Calculated properties

Task: estimate the PET-OMAD-S (machine-learned potential) result for AlIn2ScN4 (#166).
Answer: Voigt–Reuss–Hill shear modulus 108.5 GPa, Young's modulus E in the Hill approximation 275.5 GPa, elastic constant C11 355.6 GPa, elastic constant C12 137.6 GPa, elastic constant C13 101.4 GPa and elastic constant C33 404.1 GPa

Q: What does PET-OMat-S (machine-learned potential) give for Sc3Bi2 (R-3m)?
A: The Voigt–Reuss–Hill shear modulus is 23.35 GPa, the Young's modulus E in the Hill approximation is 60.53 GPa, the elastic constant C11 is 72.04 GPa, the elastic constant C12 is 33.75 GPa, the elastic constant C13 is 35.97 GPa and the elastic constant C33 is 94.93 GPa.

Task: estimate the GGA-PBEsol result for Sn3Zn2Ba (#191).
Answer: Voigt–Reuss–Hill shear modulus 12.18 GPa, Young's modulus E in the Hill approximation 33.64 GPa, elastic constant C11 62.72 GPa, elastic constant C12 40.75 GPa, elastic constant C13 35.61 GPa and elastic constant C33 75.94 GPa

Task: estimate the PET-OMAD-S (machine-learned potential) result for AlRu4Ge3 (#229).
Answer: Voigt–Reuss–Hill shear modulus 91.93 GPa, Young's modulus E in the Hill approximation 241.3 GPa, frequency of the highest optical mode at Γ in the computed cell 315.4 cm-1, RuAl–RuGe mixing energy (Pm-3m endmembers as reference) -42.21 meV/atom, ν_VRH 0.313 and vL (polycrystal) 5.768 km s⁻¹